Formula	Space group	Case	Functional	Result
tetragonal WTl2OF5	I4mm, tetragonal	-	DFT (PBEsol)	volume 18.1 Å³ per atom
CoNi4Cu3	P2/m	+2% biaxial strain in the (001) plane	DFT-LDA	density of states within about 0.2 eV of the Fermi level 1.200 states/eV per atom; spin polarisation near the Fermi level -57.36 %; largest spin moment on one atom 1.632 μB
tetragonal ZrSnS4 (zirconium tin sulfide)	P-4m2, tetragonal	uniaxial strain ε = -3% along [001]	r2SCAN meta-GGA	energy relative to the unstrained cell 3.432 meV/atom; uniaxial stress, positive in tension -1.474 GPa
monoclinic La4Bi3Te (lanthanum bismuth telluride)	P2/c, monoclinic	-1% equibiaxial strain in (100)	HISS	calculated band gap 0.00 eV
tetragonal Nb-V-Cu compound Nb4VCu5	P4/mmm, tetragonal	-	DFT (PBEsol)	density of states within about 0.2 eV of the Fermi level 0.911 states/eV per atom
orthorhombic TiAlO3 (titanium aluminum oxide)	Pnma, orthorhombic	biaxially strained by +4.5% in the (001) plane, cell otherwise fixed	r2SCAN meta-GGA	magnetic moment 0.20 μB per atom
hexagonal Fe-Co-Al compound FeCoAl	P63/mmc, hexagonal	-	DFT (PBEsol)	density 6.808 g/cm³; mean distance to the nearest neighbour 2.370 Å; lattice constant a 4.060 Å; lattice constant c 4.843 Å; mean distance from the Al site to its 11 nearest neighbours 2.519 Å
Ba2TlP2	Cmc21	-	DFT (PBEsol)	calculated band gap 0.00 eV